Calculated properties

Within DFT (PBEsol), tetragonal PtSrGe3 (space group I4mm) is found to have a bulk resistivity × MFP, c direction of 20.66 10⁻¹⁶ Ω m².